Within SOGGA, Ag2 Cl1 F2 in Fddd, orthorhombic is found to have a density of states within about 0.4 eV of the Fermi level of 0.526 states/eV per atom.